VHfN2 in P-6m2 by vdW-DF-cx → density of electronic states g(E) within roughly 0.2 eV on either side of the Fermi level 0.437 states/eV per atom, ⟨v_F⟩ 3.295 10⁵ m/s
Co3Ge2 in P-6m2, (11-20) face, film 7.8 angstroms in thickness by PBEsol → density of electronic states g(E) within roughly 0.2 eV on either side of the Fermi level 1.100 states/eV per atom, spin polarization near E_F -38.36 %, largest single-site spin moment (m_max) 0.963 Bohr magnetons